At the r2SCAN level, Ba₇Bi₈O₂₄ in #221 shows a K_0 of 121 GPa. According to r2SCAN, SrNiIn₄ in #63 has a K_0 of 56 GPa. According to r2SCAN, Be2PdSe2S in P-4m2 has a K_0 of 88 GPa. According to r2SCAN, Mn₃CoPd₂ in #164 has a K_0 of 151 GPa. At the r2SCAN level, CuAlTeS in #9 shows a K_0 of 69 GPa. At the r2SCAN level, Zn₂AsI in #122 shows a K_0 of 40 GPa. According to r2SCAN, Be₂NiO₃ in #36 has a K_0 of 198 GPa. According to r2SCAN, LiZnSCl in #160 has a K_0 of 47 GPa. At the r2SCAN level, Mo₄Al₃Ge₅ in #1 shows a K_0 of 176 GPa. At the r2SCAN level, Heusler Co2ZrSn in Fm-3m shows a K_0 of 162 GPa. At the r2SCAN level, ordered K₀.₇₅Li₀.₂₅Si in #62 shows a K_0 of 20 GPa. According to r2SCAN, SrPbDyTaO₆ in #14 has a K_0 of 121 GPa. At the r2SCAN level, TiB₄ in #71 shows a K_0 of 228 GPa. According to r²SCAN+U, Li₂CrO₃ in #70 has a K_0 of 127 GPa. According to r²SCAN+rVV10, MgBe₂S₃ in #160 has a K_0 of 79 GPa. According to r2SCAN, Ti₂VC₃ in #71 has a K_0 of 282 GPa. According to r²SCAN+rVV10, Ba₃LaZr₂Ti₂N₈ in #8 has a K_0 of 125 GPa. According to r2SCAN, Y8CP6 in Fm-3m has a K_0 of 85 GPa. At the r2SCAN level, Li₅Sr₂Mg₂O₂F₉ in #99 shows a K_0 of 84 GPa. According to r2SCAN, thallium antimony sulfide in #2 has a K_0 of 18 GPa. At the r2SCAN level, NbC₆ in #166 shows a K_0 of 292 GPa. At the r2SCAN level, Cu37Ga9Si6 in P3 shows a K_0 of 143 GPa. At the r2SCAN level, Be₃GeP₂S₂ in #115 shows a K_0 of 94 GPa. At the r2SCAN level, W₂ReC₃ in #190 shows a K_0 of 416 GPa. At the r²SCAN+U level, Rh₁₁VO₁₈ in #147 shows a K_0 of 249 GPa. At the r2SCAN level, V₆PdBe in #200 shows a K_0 of 160 GPa. According to PBEsol, Ti5In2C3 in R-3m has a K_0 of 153 GPa. According to PBEsol, Y₄Rh₃ in #166 has a K_0 of 94 GPa. At the r2SCAN level, Hf₂BeAs₂ in #194 shows a K_0 of 135 GPa. According to r²SCAN+rVV10, Sr₂Mg₂As₃ in #12 has a K_0 of 51 GPa. At the r2SCAN level, InAl₃Bi₃As in #160 shows a K_0 of 47 GPa. According to r2SCAN, Cu3In2AlO6 in C2/m has a K_0 of 155 GPa.